At the DFT (LDA) level, ZrSiC2 (space group R3m) shows a hole mass (harmonic mean over directions) of 0.763 m_e.

According to DFT (PBEsol), 33R-silicon carbide (ε = +3% along [11-20], all other strain components zero) has a hole mass (harmonic mean over directions) of 0.569 m_e, an energy relative to the unstrained cell of 13.54 meV/atom and a uniaxial stress, positive in tension of 13.67 GPa. As measured, SiC (6H, P63mc) has a hole mass of 1 m_e (p-type, Hall measurements).

According to DFT (LDA), antifluorite potassium selenide (space group #225) ((001)-plane biaxial strain: +3%) (remark: doubtful) has a hole mass (harmonic mean over directions) of 2.792 m_e.

According to revPBE, trigonal strontium magnesium niobate (space group #164) (remark: doubtful) has a hole mass (harmonic mean over directions) of 1.301 m_e.

According to AM05, tetragonal ordered Hf0.25Zr0.75O2 (space group #115) (-4.5% biaxial strain parallel to (001), zero out-of-plane strain) has a hole mass (harmonic mean over directions) of 1.058 m_e.

At the optB88-vdW level, rhombohedral ordered Ba0.5Sr0.5TiO3 (space group #160) ((0001)-plane biaxial strain: -2.4%) (remark: doubtful) shows a hole mass (harmonic mean over directions) of 1.274 m_e.

According to r2SCAN+D4, orthorhombic ordered CuAl0.5Ga0.5O2 (space group #44) ((001)-plane biaxial strain: -0.5%) (remark: doubtful) has a hole mass (harmonic mean over directions) of 2.160 m_e.

According to DFT (LDA), Ba2BiTaO6 (space group Amm2) (started as Amm2) (remark: doubtful) has a hole mass (harmonic mean over directions) of 0.195 m_e.

At the DFT (PBE) level, orthorhombic calcium titanate (space group #38) shows a hole mass (harmonic mean over directions) of 1.320 m_e.

According to DFT (PBEsol), MgSnN2 (space group R-3m) has a hole mass (harmonic mean over directions) of 0.997 m_e, a shear modulus (Hill average) of 124.0 GPa, a Young's modulus (Hill average) of 299.2 GPa, an elastic constant C11 of 387.9 GPa and an elastic constant C12 of 93.43 GPa.

At the DFT (PBEsol) level, tetragonal Sr3HfTi2O9 (space group #123) ((100)-plane biaxial strain: +1%) shows a hole mass (harmonic mean over directions) of 1.751 m_e, an energy relative to the unstrained cell of 2.832 meV/atom and a mean in-plane stress, positive in tension of 3.817 GPa.

According to PBE+D3(BJ), orthorhombic silica (space group #33) (remark: doubtful) has a hole mass (harmonic mean over directions) of 2.323 m_e.